1. strontianite (SrCO3), (001) slab, 4.2 Å thick layer: CHGNet 0.3.0 (machine-learned potential) γ_surf 0.4 J m-2